Calculated properties

Q: What does MACE-MPA-0+D3(BJ) (machine-learned potential) give for Ga2AlBN4 in Pmm2 (remark: without LO-TO splitting)?
A: The highest zone-center phonon frequency is 1050 cm-1.

Task: estimate the PET-OMat-S (machine-learned potential) result for Ta2VC3 in P-6, hexagonal.
Answer: bulk modulus 247 GPa

Task: estimate the DFT (LDA) result for Sb2S3 in R-3m, rhombohedral (remark: without LO-TO splitting).
Answer: highest zone-center phonon frequency 292 cm-1

Q: What does DFT (r2SCAN) give for BaPCl in Cc, monoclinic (-3% (001) biaxial strain, out-of-plane dimension fixed)?
A: The mean distance to the nearest neighbour is 2.540 Å, the shortest distance from Cl to its first shell of neighbours is 2.241 Å and the longest distance from Cl to its first shell of neighbours is 2.241 Å.

Task: estimate the HSE06@PBE result for defect chalcopyrite ZnGa2S4 (ε_biax = +2% in the (001) plane).
Answer: calculated band gap 3.31 eV

Q: What does AM05 give for Ga2S3 in R-3c, rhombohedral (lattice fixed to that of In2S3) (remark: doubtful)?
A: The density of states within about 0.2 eV of the Fermi level is 0.024 states/eV per atom.

Task: estimate the PBE0 result for Pb3ZrTi2O9 in Cm, monoclinic.
Answer: calculated smallest direct gap 4.519 eV

Q: What does DFT-PBE give for MnRh6Co in P-6m2, hexagonal (uniaxial [1-100] strain of -3.6%)?
A: The volume is 13.4 Å³/atom.

Q: What does DFT-PBE give for Mg3PAs in Pmm2, orthorhombic (remark: doubtful)?
A: The hole mass (harmonic mean over directions) is 0.351 m_e.

Task: estimate the MACE-MPA-0 (machine-learned potential) result for Ge2SiN4 in Fd-3m, cubic.
Answer: shear modulus (Hill average) 194.3 GPa, Young's modulus (Hill average) 454.9 GPa, elastic constant C11 403.5 GPa, elastic constant C12 143.4 GPa, elastic constant C44 254.3 GPa and Poisson's ratio (Hill average) 0.171

Task: estimate the HSE06@PBE result for BaHg2Si2Se7 in Pc, monoclinic (ε_biax = +1% in the (001) plane).
Answer: calculated smallest direct gap 1.880 eV

Task: estimate the PET-MAD-S 1.6 (machine-learned potential) result for ZrPtGe2 in Pmn21 (+2.4% biaxial strain in the (010) plane).
Answer: volume 18.3 Å³/atom

Task: estimate the DFT (r2SCAN) result for L12 Ni3Fe in Pm-3m, cubic.
Answer: density of states within about 0.2 eV of the Fermi level 0.586 states/eV per atom, spin polarisation near the Fermi level -58.49 % and largest spin moment on one atom 3.135 μB
Measurements on it find an ordered moment of 2.99 μB (Cu3Au type, for Fe, ordered state).

Q: What does DFT-PBE give for InGa2N3 in R3, rhombohedral (ε_biax = +1.2% in the (0001) plane)?
A: The hole mass (harmonic mean over directions) is 0.236 m_e, the energy relative to the unstrained cell is 3.488 meV/atom and the mean in-plane stress, positive in tension is 3.624 GPa.

Task: estimate the PET-MAD-S 1.6 (machine-learned potential) result for Pb3HgSnS5 in I4mm.
Answer: volume 25.9 Å³/atom

Task: estimate the r2SCAN+rVV10 result for HgZnTe2 in P63mc, hexagonal (remark: doubtful: it includes the strain energy of another functional's geometry).
Answer: formation energy -0.31 eV/atom

Q: What does PBE+SOC give for a sheet of Sc2SSeTe (remark: doubtful)?
A: The electron affinity is 4.49 eV.

Q: What does PBE+D3(BJ) give for InGaSSe in P-6m2 (-0.75% biaxial strain in the (0001) plane)?
A: The energy relative to the unstrained cell is 0.869 meV/atom and the mean in-plane stress, positive in tension is -0.741 GPa.

Task: estimate the hybrid DFT (HSE06) result for Ba2Zn3As2O2 in I4/mmm, tetragonal (lattice fixed to that of Sr2Zn3As2O2).
Answer: calculated smallest direct gap 1.038 eV

Q: What does PET-OMat-S (machine-learned potential) give for FeCoSi4 in R-3m, rhombohedral (uniaxial [1-100] strain of -2.4%)?
A: The energy relative to the unstrained cell is 3.985 meV/atom and the uniaxial stress, positive in tension is -4.115 GPa.

Q: What does WC give for Ni2GeSi in Pmc21, orthorhombic (+3% (001) biaxial strain, out-of-plane dimension fixed)?
A: The density of states within about 0.2 eV of the Fermi level is 0.331 states/eV per atom, the energy relative to the unstrained cell is 23.33 meV/atom and the mean in-plane stress, positive in tension is 8.831 GPa.

Q: What does DFT (LDA) give for ZrCoSi4 in Amm2, orthorhombic?
A: The density of states within about 0.2 eV of the Fermi level is 0.544 states/eV per atom.

Task: estimate the DFT-PBE result for zeta-Ta4C3 in R-3m, rhombohedral.
Answer: density of states within about 0.2 eV of the Fermi level 0.289 states/eV per atom

Q: What does DFT-PBEsol give for ε-FeSi?
A: The volume is 10.7 Å³/atom.